Simulation summary

Q: What does HSE06//r²SCAN+rVV10 give for the removal of one surface atom as SiCl3(g) on initially bare 4H-SiC(11-20) after adsorption of 11.2 HCl per nm² (surface area of 1.07 nm² per cell) (remark: not checked against measurements; a rebuilt layer, which a real surface needn't reach; an upper bound)?
A: The ΔE_removal at the most favorable site found, with any ligands drawn from the surface is 3.45 eV.